Formula; Symmetry; Functional; Net moment [μB/atom]
W2Fe6C; Pmmm; r²SCAN; 1.59